Pt5Ni3 (Cmm2), +1% biaxial strain in the (100) plane
functional: GGA-PBE
distance from Ni to its farthest first-shell neighbor: 2.879 Å
(100) out-of-plane strain: -0.808 %

ordered Mg₀.₄Zn₀.₆O (C2/m, no. 12), +4.5% shear, axes [010] and [100]
functional: GGA-PBE
energy difference ΔE with respect to the unstrained lattice: 6.482 meV per atom
shear stress: 4.641 GPa

Zr2NiAuIn (Cmmm)
functional: GGA-PBEsol
density of states within about 0.2 eV of the Fermi energy: 0.581 states/eV per atom

ordered InSe₀.₆₂₅S₀.₃₇₅ (P3m1, no. 156)
functional: PBE+rVV10L
calculated Eg^dir: 0.418 eV